First-principles data

| formula | system | method | remark | electron affinity (from the bulk band edge, mean of both faces) [eV] |
|---|---|---|---|---|
| isolated HfO$_2$(110) slab of 5 cation layers cleaved from the bulk polar orthorhombic Pmn21 phase | hkl in the 3.4 × 5.1 × 3.8 Å cell setting, O → 2 F substitution at a coverage of 2 per 47 Å² on each surface | one-shot HSE06 on r2SCAN+rVV10 orbitals and geometries | not checked against measurements; the k-mesh can miss a band edge | 3.90 |
| free-standing (001) slab of monoclinic (P21/c) ZrO$_2$ with 2 cation layers | double-sided H$_2$O adsorption, 2 per side per 27 Å² cell | HSE06 on r2SCAN+rVV10 geometries | not checked against measurements; sensitive to the arrangement of H; the k-mesh can miss a band edge | 1.87 |